Computed values

Calculations on the thermal ALD recipe for Ru on Ru(0001) that doses Ru(acac)2(CO)₂, O₂ and H₂ in that order (doses: 10 Pa for 2 s then 100 Pa for 10 s then 100 Pa for 10 s, with 5 s purges, acac: acetylacetonate) with a mean-field microkinetic model on RPBE//rev-vdW-DF2 (worse than guessing on published processes) (remark: this model missed its lab check; the model has no sink for the precursor's carbon, so any that stays limits growth; no growth of Ru, with solid RuO2 favoured; that may be false, as this functional puts deposition too far uphill) yield a net Ru growth per cycle (100 °C) of 0.00 atoms/nm².
Calculations on thermal ALD of RuSi on Ru/Si-terminated CsCl-type RuSi(110) from Ru(dmbd)(CO)3, then Si3H8 (doses: 10 Pa for 2 s then 100 Pa for 10 s, with 5 s purges, dmbd: 2,3-dimethylbutadiene) with a mean-field microkinetic model on optB88-vdW//rev-vdW-DF2 (worse than guessing on published processes) (remark: this model missed its lab check; growth from the precursor alone may be false; the model has no sink for the precursor's carbon, so any that stays limits growth; no growth of RuSi, with solid C favoured; that may be false, as this functional puts deposition too far uphill) yield a net Ru growth per cycle (200 °C) of 0.00 atoms/nm², a net Si growth per cycle (200 °C) of 0.00 atoms/nm², a net Ru growth per cycle (300 °C) of 0.00 atoms/nm², a net Si growth per cycle (300 °C) of 0.00 atoms/nm², a net Ru growth per cycle (400 °C) of 0.00 atoms/nm² and a net Si growth per cycle (400 °C) of 0.00 atoms/nm².